Calculations on Pd5Sn7 (I4mm, No. 107) with HSEsol yield a density of states within about 0.4 eV of the Fermi level of 0.286 states/eV per atom.
With DFT (PBEsol), we obtain for Pt7Ag5 (P2/m) a bulk modulus of 204 GPa.
With rVV10, we obtain for a Bi2Hg(10-10) slab (P-3m1, No. 164) (3.9-Å-thick slab) a density of states within about 0.2 eV of the Fermi level of 0.490 states/eV per atom.
With HSE06+D3(BJ), we obtain for the point defect P_{Se} (site 4 of 4) in ordered In0.375Ga0.625Te0.5Se0.5 (Pm, No. 6) (site fraction 1/8) a theoretical widest gap near the Fermi level of 0.754 eV and a theoretical gap between filled and empty levels of 0.000 eV.
Calculations on Ba6N6OOsRu (R3, No. 146) with DFT-LDA yield a net moment of 0.00 μB per atom.
With HSE12, we obtain for a Cu8Fe(110) slab (I4/mmm, No. 139) (10.7-Å-thick slab) (remark: not the ground state) a theoretical band gap of 0.00 eV.
With optPBE-vdW, we obtain for ordered CrFe2Al0.5Ga0.5 (P-4m2, No. 115) (remark: doubtful) a net moment of 0.57 μB per atom.
With DFT-LDA, we obtain for the point defect v_{S}^{0} (next to 3 Mn) in Mn2S6Sn (C2/m, No. 12) (27 atoms per supercell, pure elements as reference) (remark: doubtful: it includes the strain energy of another functional's geometry) a defect formation energy of 2.09 eV.
With r2SCAN+D4, we obtain for AuBr4K2 (P4/mmm, No. 123) a density of states within about 0.4 eV of the Fermi level of 0.305 states/eV per atom.
Calculations on B2InO6Sr (R-3, No. 148) with v2-sregTM yield a density of states within about 0.4 eV of the Fermi level of 0.458 states/eV per atom.
With vdW-DF2, we obtain for the point defect Au_{Mg} in ordered Mg0.5Cd0.5S (P-4m2, No. 115) (site fraction 1/8) a net spin moment of the cell of 0.994 μB and a largest spin moment on one atom of 0.290 μB.
Calculations on picotpaulite (Fe2S3Tl) with TASK yield a density of states within about 0.4 eV of the Fermi level of 0.559 states/eV per atom.
Calculations on an AgAlCo2(11-20) slab (P-6m2, No. 187) (4.0-Å-thick slab) with r2SCAN+rVV10 yield a theoretical band gap of 0.00 eV.
With HSE06 hybrid DFT, we obtain for CrRh2Te4 (C2/m, No. 12) a theoretical band gap of 0.00 eV.
Calculations on the point defect Sn_{Ga} in ordered In0.5Ga0.25Al0.25As (I-42m, No. 121) (site fraction 1/5) with HSE06 hybrid DFT (remark: doubtful: it includes the strain energy of another functional's geometry) yield a substitution energy of 1.35 eV.
With DFT-LDA, we obtain for B2 YZn (Pm-3m) a theoretical band gap of 0.00 eV. In the lab, it shows a band gap of 0 eV (a metal, no gap).
With r2SCAN+SOC, we obtain for the point defect Ga_{Sb}^{0} (site 3 of 4) in AlGa4InSb6 (Cm, No. 8) (36 atoms per supercell, pure elements as reference) (remark: doubtful: it includes the strain energy of another functional's geometry) a defect formation energy of 1.35 eV.
Calculations on the (100) surface of MgHfBi (P4/nmm) (10.8 Å film) with HSE06 hybrid DFT yield a work function of 3.97 eV.
Calculations on the point defect Sb_{Hg} in AgAlHg2S4 (I-42m, No. 121) (site fraction 1/8) with HSE06 hybrid DFT (remark: doubtful: it includes the strain energy of another functional's geometry) yield a substitution energy of 2.28 eV.
With r2SCAN+rVV10, we obtain for Lu2PbCl2 (R-3m) a density of states within about 0.2 eV of the Fermi level of 0.130 states/eV per atom.
With HSE12, we obtain for a (110)-oriented film of I3InMn (thickness ≈ 8 Å, indices referred to the ordered cell, Cl substituted for the outermost I) (remark: doubtful: the result may have an error that comes from the set-up or the analysis) a largest spin moment on one atom of 4.388 μB.
Calculations on a fergusonite LaNbO4(110) slab (4.9-Å-thick slab) with r2SCAN meta-GGA yield a surface energy of 0.95 J/m².
Calculations on the (110) surface of Cu4As (I4/m) (4.1 Å film) with r2SCAN+D3(BJ) yield a work function of 4.28 eV.
With r2SCAN meta-GGA, we obtain for Cd5S4Se2Zn (Pmm2, No. 25) a lattice constant a of 4.137 Å, a lattice constant b of 12.52 Å and a lattice constant c of 5.892 Å.
With DFT (PBEsol), we obtain for the point defect P_{Sb} in BaLaPd2Sb2 (P-3m1, No. 164) (site fraction 1/8) (remark: doubtful) a density of states within about 0.4 eV of the Fermi level of 0.464 states/eV per atom.
With PBEsol+SOC, we obtain for FeKO4RbTl (I-4, No. 82) (remark: not the ground state) a net moment of 0.62 μB per atom.
Calculations on InO3Sc (R3m, No. 160) with DFT (PBEsol) yield a theoretical smallest direct gap of 2.224 eV.
Calculations on the (110) surface of MgRuCoGe (F-43m) (10.4 Å film) with r2SCAN meta-GGA yield a density of states within about 0.2 eV of the Fermi level of 0.714 states/eV per atom.
With r2SCAN meta-GGA, we obtain for the point defect v_{Ga}^{0} (site 5 of 6) in AsGa6N5 (Cm, No. 8) (supercell size: 24 atoms) (remark: doubtful: a label or description may not fit the structure that was computed) a density of states within about 0.4 eV of the Fermi level of 0.118 states/eV per atom.
Calculations on C5HfTa2TiV (Pm, No. 6) with MACE-MPA-0 (machine-learned potential) yield an energy of formation of -0.71 eV per atom.
With DFT (PBEsol), we obtain for the point defect Rh_{Au}^{0} (site 2 of 2) in Au2RhY (I-4m2, No. 119) (32 atoms per supercell, pure elements as reference) a defect formation energy of 0.89 eV.
With r2SCANh+SOC, we obtain for ordered LaCd0.5Zn0.5AsO (P-4m2, No. 115) a theoretical widest gap near the Fermi level of 1.664 eV and a theoretical gap between filled and empty levels of 1.664 eV.